{"compound": "tetragonal Ti4N5", "space_group": "No. 87", "system": "H at an interstitial site (H_i)", "method": "r2SCAN", "interstitial hydrogen binding energy [eV]": 0.60, "volume occupied by a single inserted H atom [Å3]": 1.4, "Δμ_tot of the cell upon incorporation of a single H atom [μ_B]": 0.00}
{"compound": "monoclinic Hf5Zr2N2", "space_group": "No. 12", "system": "H at an interstitial site (H_i)", "method": "r2SCAN", "interstitial hydrogen binding energy [eV]": 0.92, "volume occupied by a single inserted H atom [Å3]": 2.4, "Δμ_tot of the cell upon incorporation of a single H atom [μ_B]": 0.00}
{"compound": "monoclinic Ti2V3C4", "space_group": "No. 12", "system": "H at an interstitial site (H_i)", "method": "r2SCAN", "interstitial hydrogen binding energy [eV]": 0.54, "volume occupied by a single inserted H atom [Å3]": 0.3, "Δμ_tot of the cell upon incorporation of a single H atom [μ_B]": 0.00}
{"compound": "orthorhombic Pd3Tl2P", "space_group": "No. 63", "system": "H at an interstitial site (H_i)", "method": "r2SCAN", "interstitial hydrogen binding energy [eV]": -0.55, "volume occupied by a single inserted H atom [Å3]": 7.5, "Δμ_tot of the cell upon incorporation of a single H atom [μ_B]": 0.00}
{"compound": "hexagonal LuPtIn", "space_group": "No. 189", "system": "H at an interstitial site (H_i)", "method": "r2SCAN", "interstitial hydrogen binding energy [eV]": 0.36, "volume occupied by a single inserted H atom [Å3]": 2.9, "Δμ_tot of the cell upon incorporation of a single H atom [μ_B]": 0.00}
{"compound": "Nb8Ni2PdSb4", "space_group": "I-42m", "system": "interstitial H", "method": "r2SCAN", "interstitial hydrogen binding energy [eV]": 0.03, "volume occupied by a single inserted H atom [Å3]": 2.8, "Δμ_tot of the cell upon incorporation of a single H atom [μ_B]": 0.00}
{"compound": "trigonal Ti6CO2", "space_group": "No. 162", "system": "H at an interstitial site (H_i)", "method": "PBEsol", "interstitial hydrogen binding energy [eV]": 1.01, "volume occupied by a single inserted H atom [Å3]": 0.3, "Δμ_tot of the cell upon incorporation of a single H atom [μ_B]": 0.00}
{"compound": "monoclinic ordered NiGe0.5Si0.5", "space_group": "No. 11", "system": "H at an interstitial site (H_i)", "method": "r2SCAN", "interstitial hydrogen binding energy [eV]": -1.02, "volume occupied by a single inserted H atom [Å3]": 3.7, "Δμ_tot of the cell upon incorporation of a single H atom [μ_B]": 0.00}
{"compound": "monoclinic Ta2NbC2", "space_group": "No. 15", "system": "H at an interstitial site (H_i)", "method": "r2SCAN", "interstitial hydrogen binding energy [eV]": 0.43, "volume occupied by a single inserted H atom [Å3]": 0.0, "Δμ_tot of the cell upon incorporation of a single H atom [μ_B]": 0.00}
{"compound": "tetragonal NbPd4Pt4", "space_group": "No. 139", "system": "H at an interstitial site (H_i)", "method": "r2SCAN", "interstitial hydrogen binding energy [eV]": -0.13, "volume occupied by a single inserted H atom [Å3]": 3.6, "Δμ_tot of the cell upon incorporation of a single H atom [μ_B]": 0.00}
{"compound": "YSi3", "space_group": "I4/mmm", "system": "interstitial H", "method": "r2SCAN", "interstitial hydrogen binding energy [eV]": -0.52, "volume occupied by a single inserted H atom [Å3]": 5.9, "Δμ_tot of the cell upon incorporation of a single H atom [μ_B]": 0.00}
{"compound": "orthorhombic Zr7Pt10", "space_group": "No. 64", "system": "H at an interstitial site (H_i)", "method": "r2SCAN", "interstitial hydrogen binding energy [eV]": -0.12, "volume occupied by a single inserted H atom [Å3]": 2.8, "Δμ_tot of the cell upon incorporation of a single H atom [μ_B]": 0.00}